First-principles data

We ran rev-vdW-DF2 on a Br dopant on a S site (site 1 of 4) in ZrTeS<sub>4</sub> in Pmn2<sub>1</sub>, orthorhombic (on 1 of 16 sublattice sites) and found that its lattice constant a is 3.725 Å, its lattice constant b is 6.603 Å, its lattice constant c is 11.78 Å, its mean distance from the doped site to its 3 nearest neighbours is 2.859 Å and its change in volume per atom is 1.404 %.
When Ti at a substitutional site in fcc Pd (on 1 of 27 sublattice sites) is calculated with r2SCAN, the lattice constant a is 3.904 Å, the mean distance from the doped site to its 12 nearest neighbours is 2.724 Å and the change in volume per atom is -0.144 %.
We ran PBEsol on Pb<sub>3</sub>SSe<sub>2</sub> in C2/m, monoclinic and found that its lattice constant a is 7.392 Å, its lattice constant b is 4.268 Å, its lattice constant c is 10.45 Å, its density is 8.174 g/cm³, its mean distance to the nearest neighbour is 3.005 Å and its mean distance from Se to its 6 nearest neighbours is 3.044 Å.
We ran r2SCAN on Pd<sub>5</sub>Ag<sub>7</sub>Sn<sub>3</sub>Sb in Pm, monoclinic and found that its lattice constant a is 5.901 Å, its lattice constant b is 4.706 Å and its lattice constant c is 10.14 Å.
When an In dopant on a Pd site in Pd<sub>2</sub>NiTe<sub>4</sub> in C2/m, monoclinic (on 1 of 8 sublattice sites) is calculated with r2SCAN, the lattice constant a is 13.03 Å, the lattice constant b is 4.156 Å, the lattice constant c is 7.028 Å, the mean distance from the doped site to its 7 nearest neighbours is 2.926 Å and the change in volume per atom is 2.351 %.
We ran r2SCAN on a Pb dopant on a Sn site (site 1 of 2) in Sn<sub>2</sub>GeSi<sub>11</sub> in Cm, monoclinic (on 1 of 6 sublattice sites) and found that its lattice constant a is 6.883 Å, its lattice constant b is 3.972 Å, its lattice constant c is 22.93 Å, its mean distance from the doped site to its 4 nearest neighbours is 2.579 Å and its change in volume per atom is 0.367 %.
We ran HSE06 on ordered Ba<sub>0.75</sub>Ca<sub>0.25</sub>Se in Cmmm, orthorhombic and found that its lattice constant a is 9.163 Å, its lattice constant b is 12.95 Å and its lattice constant c is 4.581 Å.
When Pt5Se9Te in P3m1 is calculated with r²SCAN+D3(BJ), the lattice constant a is 3.762 Å and the lattice constant c is 26.10 Å.
When an Au dopant on a Mo site in Mo<sub>2</sub>C in P-31m, trigonal (dopant: Au, 16.7%) is calculated with r2SCAN, the lattice constant a is 5.211 Å, the lattice constant c is 4.867 Å, the mean distance from the doped site to its 3 nearest neighbours is 2.409 Å and the change in volume per atom is 3.280 %.
When a vanadium dopant on a Ta site (next to 4 Mo and 4 Ta) in Ta<sub>7</sub>Mo in P-1, triclinic (on 1 of 28 sublattice sites) is calculated with PBEsol, the lattice constant a is 3.247 Å, the lattice constant b is 4.615 Å, the lattice constant c is 9.605 Å, the mean distance from the doped site to its 8 nearest neighbours is 2.782 Å and the change in volume per atom is -0.732 %.
We ran HSE06 on a sheet of AsP5 and found that its lattice constant a is 3.324 Å, its lattice constant b is 14.24 Å and its height between the outermost atoms is 2.970 Å.
We ran HSE06 on InGaP2 in R-3m and found that its lattice constant a is 4.001 Å, its lattice constant c is 40.13 Å, its density is 4.413 g/cm³, its mean distance to the nearest neighbour is 2.343 Å and its shortest distance between two atoms is 2.185 Å.
We ran r2SCAN on Y6As2SbBi3 in P-1 and found that its lattice constant a is 4.326 Å, its lattice constant b is 8.706 Å and its lattice constant c is 9.711 Å.
We ran HSE06 on Ta<sub>2</sub>SnO<sub>6</sub> in C2/m, monoclinic and found that its lattice constant a is 10.02 Å, its lattice constant b is 3.850 Å, its lattice constant c is 7.524 Å, its density is 7.292 g/cm³, its mean distance to the nearest neighbour is 1.945 Å and its β of the conventional cell is 115.2 °.
When Sn substituting for In (site 2 of 3) in Ba2Zn3In4Ga in C222 (1 in 12) is calculated with PBEsol, the lattice constant a is 6.555 Å, the lattice constant b is 6.587 Å, the lattice constant c is 11.43 Å, the mean distance from the doped site to its 4 nearest neighbours is 2.802 Å and the change in volume per atom is 0.022 %.
We ran PBEsol on Te substituting for Se (site 6 of 6) in SnPSe3 in Pc (8.33% Te) (remark: doubtful: the cells may differ in a second way, such as a distortion that only some of them made, so their differences needn't come from the stated change) and found that its lattice constant a is 6.938 Å, its lattice constant b is 7.607 Å, its lattice constant c is 11.61 Å and its change in volume per atom is 2.066 %.
When Pb substituting for Al in RhCuAl2 in Fm-3m (1 in 16) is calculated with r2SCAN, the lattice constant a is 6.004 Å, the mean distance from the doped site to its 8 nearest neighbours is 2.720 Å and the change in volume per atom is 2.824 %.
When CaAu<sub>10</sub>Cu<sub>2</sub> in P-1, triclinic is calculated with r2SCAN, the lattice constant a is 5.381 Å, the lattice constant b is 6.970 Å and the lattice constant c is 7.279 Å.
We ran r2SCAN on BaAuAgGe<sub>2</sub> in I-4m2, tetragonal and found that its lattice constant a is 4.629 Å, its lattice constant c is 10.66 Å, its density is 8.545 g/cm³, its mean distance to the nearest neighbour is 2.810 Å and its shortest distance between two atoms is 2.573 Å.
We ran r2SCAN on a Co dopant on a Si site in Ir<sub>2</sub>Ni<sub>4</sub>GaSi in P-4m2, tetragonal (on 1 of 4 sublattice sites) and found that its lattice constant a is 3.770 Å, its lattice constant c is 6.783 Å, its mean distance from the doped site to its 12 nearest neighbours is 2.545 Å and its change in volume per atom is 0.159 %.
When Ba<sub>5</sub>Pd<sub>2</sub>Sn in Fmmm, orthorhombic is calculated with PBEsol, the lattice constant a is 12.06 Å, the lattice constant b is 12.07 Å and the lattice constant c is 15.74 Å.
We ran r2SCAN on YInZnS3 in Cmcm and found that its lattice constant a is 3.947 Å, its lattice constant b is 14.13 Å and its lattice constant c is 10.55 Å.
We ran r2SCAN on Sn3Ge13 in Cm and found that its lattice constant a is 7.149 Å, its lattice constant b is 4.128 Å and its lattice constant c is 27.33 Å.
When a K dopant on a Ba site in BaLaTi<sub>2</sub>O<sub>5</sub> in P4/mmm, tetragonal (on 1 of 4 sublattice sites) is calculated with r2SCAN, the lattice constant a is 3.971 Å, the lattice constant c is 7.654 Å, the mean distance from the doped site to its 12 nearest neighbours is 2.902 Å and the change in volume per atom is -0.703 %.